DFT results

1. low-density non-crystalline InGaZnO4 (mass density 4.75 g/cm³), Ga atom (neighbours O at 1.82, 1.84 and 1.88 Å; H at 1.73 Å; nearest metal Zn at 2.96 Å; 1.7 Å from the defect) at an O vacancy holding one H (charge +1; as H on metal; the missing O was bonded to 2 Ga and 1 Zn; nearest metals Ga at 1.7 Å, Ga at 1.9 Å, Zn at 2.3 Å, Ga at 3.6 Å and In at 3.8 Å): LAK ΔSCF on r2SCAN geometries (remark: not checked against measurements; a learned potential made the glass; without the cell's charged background, about 0.2 eV higher per unit of positive charge) core-level Ga 2p binding-energy shift (relative to its element's mean in the defect-free film) 0.58 eV